First-principles data

free-standing HfO2 slab (parent phase: polar orthorhombic Pca21, orientation: (001), cation layers: 6), c as the polar axis, biaxial strain of +3%, OH⁻/H⁺ adsorbed on the positive/negative polar surfaces, 1 each per 28 Å²; r2SCAN+rVV10 (remark: not checked against measurements); Δd_1,2/d_bulk (cation layers counted from the positive-polarization face): -5.7 %; Δd_2,3/d_bulk (cation layers counted from the positive-polarization face): -1.5 %; Δd_3,4/d_bulk (cation layers counted from the positive-polarization face): -1.3 %; Δd_4,5/d_bulk (cation layers counted from the positive-polarization face): 1.2 %; Δd_5,6/d_bulk (cation layers counted from the positive-polarization face): -2.4 %
a free-standing (111) film of 2 cation layers cut from polar orthorhombic (Pca21) Hf0.5Zr0.5O2, polar axis c, Hf and Zr in alternate planes, bare; r2SCAN+rVV10 (remark: this method missed its lab check); Δd_1,2/d_bulk (cation layers counted from the positive-polarization face): -0.5 %
substrate-free ZrO2 film 8 cation layers thick, cut parallel to the (110) plane of the monoclinic P21/c crystal, adsorbate-free (2 × 1) surface unit cell; r2SCAN+rVV10 (remark: this method missed its lab check); Δd_1,2/d_bulk (cation layers counted from the surface, average of both surfaces): -16.5 %; Δd_2,3/d_bulk (cation layers counted from the surface, average of both surfaces): 7.5 %; Δd_3,4/d_bulk (cation layers counted from the surface, average of both surfaces): -5.4 %; Δd_4,5/d_bulk (cation layers counted from the surface, average of both surfaces): 3.2 %